First-principles data

Crystal & Symmetry & Method & Remark & Formation energy from the elements [eV atom⁻¹] \\
\hline
stannite-type Cu$_{2}$CdSnTe$_{4}$ & - & PET-OMat-S (machine-learned potential) & - & -0.23 \\
YBiO$_{2}$Te & P2$_{1}$/m, No. 11 & PBEsol & - & -1.99 \\
Mg4Pd3Cd & R-3m & rMS-RPBEl & doubtful: it includes the strain energy of another functional's geometry & -0.57 \\
Ir$_{2}$Ni$_{4}$Sn$_{2}$C & P4/mmm, No. 123 & LDA & - & -0.03 \\